Calculated properties

Calculations on Mg3VO4 (R-3m) with DFT-r2SCAN yield a fully quasi-harmonic mean linear thermal expansivity at room temperature computed with r2SCAN of 9.7 10⁻⁶/K and a fraction of the positive contribution to thermal expansion canceled by modes with negative Grüneisen parameters at room temperature (r2SCAN) of 0.0 %.